orthorhombic GdPt₂Cd₅ (Immm) by the free ion's multiplets → theoretical free-ion effective moment per f ion at 300 K 7.9 μB